Calculated properties

Within HSE06, a single Cr atom adsorbed on a suspended 2H-MoS₂ monolayer (remark: such sites, shapes and spins missed their lab check) is found to have a height of the Cr atom above the sheet's outer atomic plane (charge 0) of 1.65 Å and a Bader charge of the Cr atom (charge 0) of 0.74 e.